## wurtzite AlN with 8.33% Ca and 8.33% Ti on the cation sublattice, stress-free, one quasi-random Al40Ca4Ti4N48 cell, lowest unconstrained path found for polarization reversal in 48 formula units
HSE06 on r²SCAN+rVV10 geometries results
computed band gap (at the transition state): 3.03 eV

## amorphous SiO2 with 4.1 OH/nm², reaction O-[C3H9Si]* + MoO2Cl2 → O-MoO2Cl* + [C3H9Si]Cl at a full inhibitor layer of (dimethylamino)trimethylsilane (bound by SiMe3(NMe2) + H* → SiC3H9* + C2H7N; 2.8 per nm²), less one molecule per cell,, 1.45 nm² cell, gas at 10 Pa
transition-state theory on rev-vdW-DF2//r²SCAN+rVV10 results
remark: not checked against measurements; one patch of a glass that a learned potential made; the slab has a lower form; with estimated vibrations
log10 of the rate constant of the reaction from the adsorbed state in s⁻¹ (400 °C): 1.7

## amorphous InGaZnO4 with a low mass density of 5.53 g cm⁻³, O atom (bonded to 1 In and 2 Ga at 1.88 to 2.11 Å), defect-free, quenched sample 3
r²SCAN with semicore states results
remark: such values missed their lab check; a learned potential made the glass
quadrupole coupling C_Q of ¹⁷O: 6.11 MHz

## S vacancy with added 2 F near the interface of amorphous SiO2 on monolayer MoS2, 1.5 Å into the monolayer MoS2 from interface 1
HSE06+D3(BJ) results
remark: one site in one model; a nearby site is lower; a lower state of another sort isn't counted; not checked against measurements
binding energy (positive if bound) relative to 2 free F atoms (charge 0 before and after): 6.85 eV

## amorphous multicomponent oxide with In, Ga and Zn cations in a mole ratio of 1:2:1, O atom (bonded to 1 In and 2 Ga; 3.64 Å from the defect) at interstitial H (charge -1; as a hydroxyl; nearest metals Ga at 2.4 Å, In at 2.5 Å, Ga at 2.8 Å, Ga at 2.9 Å and In at 3.0 Å)
LAK on r²SCAN geometries results
remark: such values missed their lab check; a learned potential made the glass; it may ionize in a larger cell; metals trap two of the electrons, and in HSE06 such forms are almost never as stable as charge +1; includes a lasting rearrangement of the glass
quadrupole coupling C_Q of ¹⁷O: 4.54 MHz

## gaseous CrF3, name: chromium trifluoride
ωB97M-V without VV10//ωB97X-D3(BJ) results
remark: not checked against measurements
mean static electronic polarizability: 4.38 Å³

## perovskite SrTiO3 with 1 La for Sr and 1 Al for Ti in 4 formula units, lowest arrangement found, (001) film at +1% biaxial strain, space group P1, pseudocubic axes a ≤ b, single domain at 0 K and fixed strain
DFT-LDA results
remark: the same calculation in r2SCAN+rVV10 missed its lab check; for one orientation of the dopants; the cell is polar, so this may be a frozen ferroelectric's response; omits the quantum motion that keeps real SrTiO3 non-polar
lowest principal static permittivity: 51.8
middle principal static permittivity: 132
highest principal static permittivity: 201

## amorphous Al2O3 with 7.2 OH/nm², reaction O-H* + Mo(PhEt)2 → O-Mo(PhEt)(PhEt·H)* (Mo(PhEt)2 = bis(ethylbenzene)molybdenum) at a full inhibitor layer of acetylacetone (enol) (bound by Hacac + OH* → C5H7O2* + H2O; 3.6 per nm²), less one molecule per cell,, 1.11 nm² cell
HSE06-D3(BJ)//r²SCAN+rVV10 results
remark: not checked against measurements; a lower path may exist; an unconfirmed saddle; one patch of a glass that a learned potential made; the slab has a lower form
transition-state energy (relative to the separated reactants): 2.62 eV
shift of the transition-state energy by the inhibitor (inhibited less uninhibited surface, each at its best site): 2.26 eV

## Cl-doped amorphous In-Ga-O (one Cl_O, In:Ga = 2:1), at an O site originally bonded to In at 2.16 Å, In at 2.17 Å, In at 2.25 Å, In at 2.30 Å
HISS results
remark: a learned potential made the glass; not checked against measurements; one site in one model; may include the glass's own relaxation
transition level below conduction band (+1/-1): -1.00 eV

## vacuum-separated Hf0.5Zr0.5O2 (111) slab containing 5 cation planes and constructed from the non-centrosymmetric orthorhombic structure (space group Pca2_1), polar axis c, Hf and Zr in alternate planes, with 1 H2O taken up on each face per 45 Å² cell
r²SCAN+rVV10 results
remark: not checked against measurements; sensitive to the arrangement of H; the k-mesh can miss a band edge
electron affinity (from the bulk band edge, polarization's positive face): 1.86 eV
electron affinity (from the bulk band edge, polarization's negative face): 3.60 eV

## bare Cu(111) versus methylated amorphous SiO2 (a model of SiOCH), with 2.8 Si-CH3 and 1.4 OH per nm², initial uptake of RuO4 after the inhibitor ethanethiol (100 Pa; a full layer wherever it stays), precursor at 10 Pa
transition-state theory on r²SCAN+rVV10 (no better than guessing on published processes) results
remark: this method missed its lab check on sticking probabilities; first steps on ideal surfaces, not a film's selectivity; one patch of a glass that a learned potential made; the limits are for a further step that takes 1 s or no time; the slab may have a lower form; this approach missed its lab check on selectivity
lower limit of log10 of the uptake rate on Cu(111) over that on SiOCH (150 °C): 8.5
upper limit of log10 of the uptake rate on Cu(111) over that on SiOCH (150 °C): 13.2

## Sb substituting for one Mo atom in the outermost plane of stepped Mo(321)
RPBE on rescaled rev-vdW-DF2 geometries results
remark: the same calculation in rev-vdW-DF2 missed its lab check on pure metals
substitution energy (Sb taken from gaseous SbH3 minus 3/2 H2, Mo returned to solid Mo): -3.36 eV
segregation energy (from the like site 4.0 Å deep, negative if this site is favored): -3.28 eV

## WSi2 [I4/mmm], off-center F on W's site
RPBE results
remark: not checked against measurements
formation energy relative to that of F's most stable site (extreme W-rich limit, where a native defect costs no energy): 4.45 eV
formation energy relative to that of F's most stable site (extreme Si-rich limit, where a native defect costs no energy): 0.00 eV
formation energy relative to that of F's most stable site (chemical potentials midway between their two extremes): 0.81 eV

## 90° (1 0 1)/(1 1 -2) asymmetric grain boundary in MnP-type RhSi
r²SCAN results
remark: not checked against measurements
grain boundary energy: 0.91 J/m²

## dissociative electron ionisation of an isolated AlCl2(SH) molecule into AlCl2⁺, neutral SH and 2 outgoing electrons
CCSD(T)//ωB97X-D3(BJ) results
remark: not checked against measurements
thermochemical threshold energy at 0 K: 11.83 eV

## cubic ruthenium aluminide [Pm-3m], ledge along [011] on the (100) surface terminated by the Al layer, unreconstructed, one layer high, from the vicinal (5 -1 1) surface with terraces 10.5 Å wide, second lowest-energy edge termination in PBEsol at midway chemical potentials, whose least coordinated atom is Al with 4 neighbours, with 1 more Al atom per period than the crystal and its terraces would have, for the Al atom with 13 neighbours within 3.09 Å
GGA-PBEsol results
outward displacement from the bulk site (normal to the vicinal surface): -0.06 Å
mean change in its bond lengths from the bulk: -0.8 %